sodium hydrogen sulfide (R3m, no. 160) by PBEsol => volume 17 Å³ per atom
Hf2PtS2Te2Se2 (Cm) by rev-vdW-DF2 => volume 25 Å³ per atom